{"compound": "BaZrTe3", "space_group": "Pnma", "system": "wavelength: 248", "method": "HSE", "refractive index at 248 nm on HSE06's bands": 2.61, "birefringence at 248 nm on HSE06's bands": 0.374}